First-principles data

Task: estimate the LDA result for BaHSBr (P63mc).
Answer: calculated band gap 3.28 eV

Task: estimate the Stillinger-Weber (force field) result for Cd2HgZnSe3S (Pmm2) (+2.4% biaxial strain in the (001) plane).
Answer: volume 26.3 Å³ per atom

Task: estimate the PBEsol result for Hf2Mn3Ga (R-3m) (+0.5% biaxial strain in the (0001) plane).
Answer: calculated band gap 0.00 eV

Q: What does SOGGA11 give for In4AlPAs4 (Imm2)?
A: The formation energy is -0.25 eV per atom.